Simulation summary

1. CuGaP2Se6 monolayer isostructural with monolayer CuInP2S6, relaxed from a polar start, dipole pointing up: r2SCAN+rVV10 (remark: not checked against measurements; another form is lower than the polar one) shortest Ga-Se bond distance (Ga coordination number 6) 2.54 Å, maximum Ga–Se bond length for Ga with coordination number 6 2.73 Å, Cu–Se separation, Cu with coordination 3 2.33 Å
2. an α-In2Se3-type monolayer of Ga2Se2Te (Se-Ga-Se-Ga-Te from the bottom), relaxed from a polar start, fourfold metal below and sixfold above: r2SCAN+rVV10 (remark: not checked against measurements; another form is lower than the polar one) shortest Ga-Se bond distance (Ga coordination number 4) 2.33 Å, maximum Ga–Se bond length for Ga with coordination number 4 2.50 Å, Ga–Te separation, Ga with coordination 6 2.67 Å, Ga–Se separation, Ga with coordination 6 2.74 Å